The nearest metal to an H on metal at an O vacancy holding one H (charge -1; with two electrons trapped on metals) in amorphous oxide with a metal composition of In:Ga:Zn = 1:3:2 was studied in LAK on r²SCAN geometries (remark: such values missed their lab check; a learned potential made the glass; some sites may ionize in a larger cell; some sites aren't minima in HSE06; some sites include a lasting rearrangement of the glass; most sites are probably less stable than at charge +1), where its mean absolute ⁶⁷Zn quadrupolar coupling constant C_Q over 9 sites where that atom is Zn equals 26.3 MHz, its ⁶⁷Zn NMR quadrupolar coupling magnitude abs(C_Q), lowest of 9 Zn sites equals 11.7 MHz, its highest absolute value of C_Q(⁶⁷Zn) across 9 Zn-occupied sites equals 40.0 MHz and its 1σ width of the distribution of zinc-67 quadrupolar coupling (C_Q) magnitudes over 9 Zn sites equals 7.9 MHz.
Within r²SCAN ΔSCF on r²SCAN+rVV10 geometries, a C atom (bonded to H, N and C; C-N 1.34 Å, C-C 1.41 Å) of intact adsorbed pyrrole on Ge(100)-p(2×2) (clean, buckled dimers) (0.78 nm⁻² coverage) (remark: not checked against measurements) is found to have an initial-state part of the C 1s shift (relative to C bonded to H, N and C in gaseous pyrrole) of 2.13 eV.
Within DD-r²SCAN, Ag on Si's site in 3C-SiC (space group F-43m) (in its lowest form at each charge) (remark: not checked against measurements) is found to have a lowest eigenvalue of the elastic dipole tensor in charge state +1, with the Fermi level at the VBM (positive for lattice expansion) of 6.7 eV, a middle principal elastic dipole moment at charge +1, Fermi level at VBM (sign convention: positive expands the crystal) of 14.5 eV and a maximum eigenvalue of the elastic dipole tensor P_ij for q = +1 and E_F = E_VBM (positive = expansive) of 14.5 eV.
Within binary-encounter-Bethe (BEB) theory on Hartree-Fock orbitals with an ωB97M-V threshold, gaseous Hf(OMe)4(thf) (name: tetramethoxo(tetrahydrofuran)hafnium) (remark: not checked against measurements) is found to have an electron-impact ionization rate constant (Maxwellian EEDF, T_e = 2 eV) of 5.6e-16 m³/s, an electron-impact ionization rate constant (Maxwellian EEDF, T_e = 3 eV) of 4.8e-15 m³/s, an electron-impact ionization rate constant (Maxwellian EEDF, T_e = 5 eV) of 3.4e-14 m³/s and an electron-impact ionization rate constant (Maxwellian EEDF, T_e = 10 eV) of 2e-13 m³/s.